Calculated properties

CsSrH3 (Pm-3m) / LAK / directional harmonic mean hole mass ⟨1/m<sub>h</sub>*⟩⁻¹ 0.945 m_0
GaAl4As5 (I-4m2) / r²SCAN+rVV10 / directional harmonic mean hole mass ⟨1/m<sub>h</sub>*⟩⁻¹ 0.238 m_0
monoclinic CBr4 (C2/c), at 8 GPa / r²SCAN+rVV10 / directional harmonic mean hole mass ⟨1/m<sub>h</sub>*⟩⁻¹ 0.939 m_0
Se (C2/c), at 4 GPa / PBEsol+D3 (remark: doubtful: the gap is so narrow that the bands may be inverted) / directional harmonic mean hole mass ⟨1/m<sub>h</sub>*⟩⁻¹ 0.301 m_0; vs lab value: Se (trigonal, P3121) at ambient pressure: hole mass 1.4 m_e (density-of-states)
CuNaS (P6<sub>3</sub>/mmc) / BLYP / directional harmonic mean hole mass ⟨1/m<sub>h</sub>*⟩⁻¹ 0.271 m_0
MnRb<sub>2</sub>Br<sub>4</sub> (Fmmm) / GGA-PBEsol / directional harmonic mean hole mass ⟨1/m<sub>h</sub>*⟩⁻¹ 1.361 m_0 / largest local spin magnetic moment μ<sub>spin</sub> 4.178 μ_B
InMgF<sub>5</sub> (C2/c) / DFT-LDA (remark: doubtful) / directional harmonic mean hole mass ⟨1/m<sub>h</sub>*⟩⁻¹ 3.687 m_0
C<sub>20</sub>H<sub>12</sub>As<sub>4</sub>S<sub>4</sub> (C2/c) / r²SCAN+D3(BJ)-ATM / directional harmonic mean hole mass ⟨1/m<sub>h</sub>*⟩⁻¹ 3.274 m_0
SrCsCO<sub>3</sub>F (P-6m2) / GLLB-SC (remark: doubtful) / directional harmonic mean hole mass ⟨1/m<sub>h</sub>*⟩⁻¹ 2.747 m_0
BN (P42/mnm) / r²SCAN / directional harmonic mean hole mass ⟨1/m<sub>h</sub>*⟩⁻¹ 0.653 m_0
Ga<sub>2</sub>SiGeO<sub>6</sub> (P31m), at 9 GPa / GGA-PBEsol / directional harmonic mean hole mass ⟨1/m<sub>h</sub>*⟩⁻¹ 0.926 m_0
VGaO<sub>4</sub> (I4<sub>1</sub>/a) / GGA-PBEsol (remark: doubtful) / directional harmonic mean hole mass ⟨1/m<sub>h</sub>*⟩⁻¹ 3.060 m_0
Al<sub>3</sub>GaB<sub>2</sub>N<sub>6</sub> (P3m1), at 2.5 GPa / r²SCAN / directional harmonic mean hole mass ⟨1/m<sub>h</sub>*⟩⁻¹ 0.807 m_0
BiPbF7 (P-1) / GLLB-SC (remark: doubtful) / directional harmonic mean hole mass ⟨1/m<sub>h</sub>*⟩⁻¹ 3.070 m_0
InGaZnO4 (R3m), +4.5% shear strain between [11-20] and [1-100] / vdW-DF-C09 (remark: doubtful) / directional harmonic mean hole mass ⟨1/m<sub>h</sub>*⟩⁻¹ 1.086 m_0
alpha-Bi<sub>2</sub>SeO<sub>5</sub> (Aem2) / r²SCAN+D3(BJ) / directional harmonic mean hole mass ⟨1/m<sub>h</sub>*⟩⁻¹ 2.019 m_0